| Crystal | Space group | Case | Method | Remark | Result |
|---|---|---|---|---|---|
| amorphous In-Ga-Zn-O (In:Ga:Zn = 1:3:2) | - | Zn atom (neighbours O at 1.94, 1.97, 2.09 and 2.49 Å; nearest metal In at 2.92 Å; 2.02 Å from the defect) at an O vacancy (charge +1; the missing O was bonded to 1 In, 1 Ga and 1 Zn; nearest metals Ga at 1.7 Å, Zn at 2.0 Å, In at 2.5 Å, Ga at 3.1 Å and In at 3.5 Å) | DFT (r2SCAN) | not checked against measurements; a learned potential made the glass; the isotropic part lacks core polarization; this form is never the stable one in HSE06 | isotropic ⁶⁷Zn hyperfine coupling 93.0 MHz; principal ⁶⁷Zn hyperfine value (smallest in size) 84.0 MHz; principal ⁶⁷Zn hyperfine value (middle in size) 87.0 MHz; principal ⁶⁷Zn hyperfine value (largest in size) 107 MHz |
| C | Fd-3m | B on C's site next to Mg on C's site, in its lowest form at each charge | hybrid DFT (HSE06) | - | change in formation energy at a hydrostatic volume change of -1.5% (charge +1, Fermi level at the valence band top) 468 meV; change in formation energy at a hydrostatic volume change of +1.5% (charge +1, Fermi level at the valence band top) -463 meV; change in formation energy at -2% biaxial strain in the (001) plane in the most favourable orientation (charge +1, Fermi level at the valence band top) 1185 meV; change in formation energy at +2% biaxial strain in the (001) plane in the most favourable orientation (charge +1, Fermi level at the valence band top) -885 meV; change in formation energy at -1% strain under uniaxial stress along [110] in the most favourable orientation (charge +1, Fermi level at the valence band top) 314 meV; change in formation energy at +1% strain under uniaxial stress along [110] in the most favourable orientation (charge +1, Fermi level at the valence band top) -218 meV |
| the aqueous oxidation of the Ge-Si bond of Ge(SiH3)(OH)2-SiH3 (a cluster model of SiGe) by HO2⁻ | - | 2 further explicit waters, etchant at 1 mol/L, multistep oxidation | r2SCAN-D4/SMD//B3LYP-D4 | this method missed its lab check; the change with temperature is unreliable; another path, with a much lower barrier, may be taken instead; ωB97M-V's barriers for Ge and SiGe are far above those from measured etch rates | log10 of the Eyring rate per bond in s⁻¹ (80 °C, 1 mol/L of etchant) 6.7 |
| unsupported 6-cation-layer ZrO2 (001) slab cleaved from the monoclinic P21/c phase | - | under +3% biaxial strain, clean surfaces | LDA on r2SCAN+rVV10 geometries | not checked against measurements | surface energy (mean of both faces, relative to the equally strained crystal) 1.80 J/m²; energy relative to the bulk monoclinic (P21/c) phase without strain 654.7 meV per cation; energy of the equally strained crystal that it was cut from relative to the bulk monoclinic (P21/c) phase without strain 119.9 meV per cation; magnitude of the difference between its faces' vacuum levels 0.00 eV |
| AuCu3-type Pd3Mg | - | crystal structure from r2SCAN | PBEsol + Boltzmann transport with a constant mean free path | not checked against measurements | transverse orbital magnetoresistance Δρ/ρ (averaged over three axes, with field times mean free path at 100 T nm) 2.0 %; transverse orbital magnetoresistance Δρ/ρ (averaged over three axes, with field times mean free path at 1000 T nm) 44 %; longitudinal orbital magnetoresistance Δρ/ρ (averaged over three axes, with field times mean free path at 100 T nm) 0.67 %; longitudinal orbital magnetoresistance Δρ/ρ (averaged over three axes, with field times mean free path at 1000 T nm) 13 % |
| alpha-quartz silica | P3221 | complex of a N atom occupying an O lattice site and a S atom occupying an O lattice site (NO–SO), charge +1, atom: N with 1 S at 1.74 Å and 2 Si at 1.76 to 1.77 Å, part of the defect | DFT (r2SCAN) | - | Bader charge of N (ground state) -1.76 e |
| silicon | - | substitutional Au (AuSi), charge 0, spin 1/2, about C1 symmetry, nucleus: Si with 4 Si at 2.35 to 2.36 Å, 5.96 Å from the atom with the most spin | PBEsol on HSE06 geometries | not the lowest state that a search found; the ground state is unsure; the isotropic part lacks core polarization | isotropic ²⁹Si hyperfine coupling a -13.8 MHz; axial ²⁹Si hyperfine coupling b (A∥ = a + 2b) -3.04 MHz |
| an O vacancy in amorphous InGaZnO4 (cooled at 3 K/ps) | - | mean over sites, Fermi level at the conduction band minimum, against ½O2 | HSE06 (relaxed in HSE06) | a learned potential made the glass; not checked against measurements | formation energy (charge +2) 3.36 eV |